Simulation summary

* SrMgSi4 (P6/mmm): DFT-HSE06 computed band gap 0.0 eV
* cubic KTaO3, [001], [110] shear strain component = +2.4%: DFT-PBEsol computed band gap 2.1 eV [measured: unstrained KTaO3 (perovskite, Pm-3m): band gap = 3.5 eV (approximate)]